Computed values

## FeGeSi₃₀ in P1, No. 1, interstitial Br (Brᵢ)
r2SCAN, against HSE06's band edges results
donor level below the CBM: 0.35 eV
deepest defect level measured from the nearest band edge: 0.35 eV

## LiSmS₂ in R-3m, No. 166
r2SCAN meta-GGA results
theoretical density: 4.28 g/cc
signed distance to the hull of all other phases (positive above): -10 meV atom⁻¹

## Ti₆MoRh₅ in Cmmm, No. 65, neutral Rh monovacancy (V_Rh), under rhodium-rich conditions
r2SCAN meta-GGA results
ΔEf: 1.83 eV

## Al₄C₂SeS in I-4, No. 82
r2SCAN meta-GGA results
theoretical density: 3.19 g/cc
signed distance to the hull of all other phases (positive above): 8 meV atom⁻¹
cohesive energy: 5.02 eV atom⁻¹